compound  system  functional  remark  result
gaseous PtMe2⁻  doublet, anion of: dimethylplatinum  ωB97X-D3(BJ)  -  zero-point energy correction 1.865 eV
gaseous MoCl(CO)4⁻  singlet, anion of: tetracarbonylchloromolybdenum  ωB97X-D3(BJ)  -  zero-point energy correction 0.931 eV
gaseous FeH⁻  quintet, anion of: iron monohydride  ωB97X-D3(BJ)  -  zero-point energy correction 0.084 eV; harmonic vibrational frequency 1361 cm-1
gaseous MoClI⁺  quartet, cation of: chloroiodomolybdenum  ωB97X-D3(BJ)  -  zero-point energy correction 0.052 eV
gaseous InFI⁺  singlet, cation of: fluoroiodoindium  ωB97X-D3(BJ)  -  zero-point energy correction 0.073 eV
gaseous Zr(NMe2)3  name: tris(dimethylamido)zirconium  ωB97X-D3(BJ)  -  zero-point energy correction 6.682 eV
gaseous Al(O2CH)2⁺  singlet, cation of: bis(formato)aluminium  ωB97X-D3(BJ)  -  zero-point energy correction 1.377 eV
gaseous C2F5CH2OH⁺  doublet, cation of: 2,2,3,3,3-pentafluoro-1-propanol  ωB97X-D3(BJ)  -  zero-point energy correction 1.872 eV
gaseous TaHCl4⁺  doublet, cation of: tetrachlorohydridotantalum  ωB97X-D3(BJ)  -  zero-point energy correction 0.231 eV; lowest harmonic vibrational frequency 109 cm-1; harmonic wavenumber of the highest-frequency mode 558 cm-1
gaseous Ga(iPr)2  name: diisopropylgallium  ωB97X-D3(BJ)  -  zero-point energy correction 5.064 eV
gaseous SiI(NMe2)  name: (dimethylamido)iodosilicon  ωB97X-D3(BJ)  -  zero-point energy correction 2.310 eV
gaseous AlMe2(CF3)⁻  doublet, anion of: dimethyl(trifluoromethyl)aluminium  ωB97X-D3(BJ)  -  zero-point energy correction 2.270 eV
gaseous VCl4⁺  singlet, cation of: vanadium tetrachloride  ωB97X-D3(BJ)  -  zero-point energy correction 0.189 eV; lowest harmonic vibrational frequency 148 cm-1; harmonic wavenumber of the highest-frequency mode 593 cm-1
gaseous SnH(OMe)3⁻  doublet, anion of: hydridotrimethoxotin  ωB97X-D3(BJ)  -  zero-point energy correction 3.504 eV
gaseous HfCl2(NH2)2⁻  doublet, anion of: diamidodichlorohafnium  ωB97X-D3(BJ)  -  zero-point energy correction 1.382 eV
gaseous CoF2(OH)⁺  sextet, cation of: difluoro(hydroxo)cobalt  ωB97X-D3(BJ)  a ground state's spin is unsure  zero-point energy correction 0.425 eV; lowest harmonic vibrational frequency 96 cm-1; harmonic wavenumber of the highest-frequency mode 3592 cm-1
gaseous SiH2Et⁻  singlet, anion of: ethyldihydridosilicon  ωB97X-D3(BJ)  -  zero-point energy correction 2.147 eV
gaseous AlH2(OSiMe3)  name: dihydrido(trimethylsiloxo)aluminium  ωB97X-D3(BJ)  -  zero-point energy correction 3.528 eV
gaseous NbEtF4  name: ethyltetrafluoroniobium  ωB97X-D3(BJ)  -  zero-point energy correction 2.026 eV
gaseous PdMe2⁺  doublet, cation of: dimethylpalladium  ωB97X-D3(BJ)  -  zero-point energy correction 1.939 eV
gaseous C3F6⁺  doublet, cation of: hexafluoropropene  ωB97X-D3(BJ)  -  zero-point energy correction 0.955 eV
gaseous SiMe3(NMe2)⁺  doublet, cation of: (dimethylamino)trimethylsilane (DMATMS)  ωB97X-D3(BJ)  -  zero-point energy correction 5.265 eV
gaseous HfPhCl3⁻  doublet, anion of: trichloro(phenyl)hafnium  ωB97X-D3(BJ)  -  zero-point energy correction 2.531 eV
gaseous V(NEtMe)4⁺  singlet, cation of: tetrakis(ethylmethylamido)vanadium  ωB97X-D3(BJ)  -  zero-point energy correction 12.188 eV
gaseous ZnMe(O2CH)⁺  doublet, cation of: (formato)(methyl)zinc  ωB97X-D3(BJ)  -  zero-point energy correction 1.547 eV
gaseous SiMe2(CF3)⁺  singlet, cation of: dimethyl(trifluoromethyl)silicon  ωB97X-D3(BJ)  -  zero-point energy correction 2.381 eV
gaseous SiH(SH)⁻  doublet, anion of: hydrido(sulfanyl)silicon  ωB97X-D3(BJ)  -  zero-point energy correction 0.424 eV
gaseous C2N2  name: cyanogen  ωB97X-D3(BJ)  -  zero-point energy correction 0.455 eV; lowest harmonic vibrational frequency 254 cm-1; harmonic wavenumber of the highest-frequency mode 2511 cm-1
gaseous Pd(hfac)⁻  singlet, anion of: (hexafluoroacetylacetonato)palladium  ωB97X-D3(BJ)  -  zero-point energy correction 1.779 eV
gaseous Os(OH)⁺  quintet, cation of: hydroxoosmium  ωB97X-D3(BJ)  -  zero-point energy correction 0.325 eV
gaseous RhCp(CO)(OH2)⁻  doublet, in loosely held pieces, anion of: aqua(carbonyl)(cyclopentadienyl)rhodium  ωB97X-D3(BJ)  -  zero-point energy correction 3.095 eV
gaseous SiCl4(NHMe2)⁺  doublet, in loosely held pieces, cation of: tetrachloro(dimethylamine)silicon  ωB97X-D3(BJ)  -  zero-point energy correction 2.698 eV